{"formula": "Ca2Au3Ga4Bi", "sg": "P-4m2", "xc": "r2SCAN", "field gradient Vzz (Ca) [×10²¹ V/m²]": 1.72, "field gradient's asymmetry (Ca)": 0.30, "quadrupole coupling size (Ca) [MHz]": 1.70, "highest NQR line (Ca) [MHz]": 0.360, "field gradient Vzz (Bi) [×10²¹ V/m²]": -40.7, "field gradient's asymmetry (Bi)": 0.00}
{"formula": "In2Zn4Ba3", "sg": "C2/m", "xc": "r2SCAN", "unscreened plasma energy of free electrons [eV]": 2.58, "least unscreened plasma energy over polarisations [eV]": 1.78, "lowest plasmon [eV]": 9.54, "plasmonic quality −ε1/ε2 at 633 nm": 0.50, "sunlight absorbed by an opaque piece [%]": 42, "daylight through a 10 nm film [%]": 38}
{"formula": "PtSiS", "sg": "Pca21", "xc": "HSE06", "theoretical least direct gap [eV]": 2.29, "theoretical band gap with spin-orbit coupling [eV]": 1.80, "theoretical least direct gap with spin-orbit coupling [eV]": 2.23}
{"formula": "AuRb4O4", "sg": "I4/m", "xc": "r2SCAN", "electrons per atom (filled shells, Rb 4p)": 5.9, "band centre from the valence band top (filled shells, Rb 4p) [eV]": -10.49, "electrons per atom (filled shells, Au 5d)": 8.6, "band centre from the valence band top (filled shells, Au 5d) [eV]": -4.84, "electrons per atom (filled shells, O 2p)": 5.1, "band centre from the valence band top (filled shells, O 2p) [eV]": -1.65}